Simulation summary

* Sc6ZnTe2 in P-62m, no. 189: r²SCAN cell volume per atom 22.3 Å^3/atom
* Pb4SnTeS4 in R3m, no. 160: phonons at Γ and the response to a field (r2SCAN+rVV10) static dielectric constant used in AMSET 452.7, effective polar-optical-phonon (POP) energy 24 meV